Simulation summary

GGA-PBEsol predicts that hcp hafnium (remark: without LO-TO splitting) has a top optical phonon of 106 cm⁻¹.

MEAM (force field) predicts that CoCu3 (Cmmm, orthorhombic) (remark: without LO-TO splitting) has a top optical phonon of 232 cm⁻¹.

GGA-PBEsol predicts that GeSiO4 (P2) (-1% uniaxial strain along [001]) (remark: without LO-TO splitting) has a top optical phonon of 1086 cm⁻¹.

MACE-MPA-0 (machine-learned potential) gives CuAgCl2 (P-4m2) (remark: without LO-TO splitting) a top optical phonon of 207 cm⁻¹.

MACE-MPA-0 (machine-learned potential) predicts that Na3Sb (Fm-3m) (on the lattice of Na3As) (remark: without LO-TO splitting) has a top optical phonon of 202 cm⁻¹.

RPBE predicts that rock-salt titanium nitride (Fm-3m, cubic) (remark: without LO-TO splitting) has a top optical phonon of 487 cm⁻¹.

SevenNet-0 (machine-learned potential) predicts that PbV3Ge4 (Amm2, orthorhombic) (remark: doubtful: it relaxed to a cell whose proportions differ from the given one's by over 8%; without LO-TO splitting) has a top optical phonon of 288 cm⁻¹.

LDA gives InAlPSb (P3m1) (remark: without LO-TO splitting) a top optical phonon of 345 cm⁻¹.